Simulation summary

Formula	Space group	Method	Remark	E − E(P63/m) [meV per atom]
willemite-II silicon nitride	I-43d, No. 220	LDA	doubtful: it includes the strain energy of another functional's geometry	78.40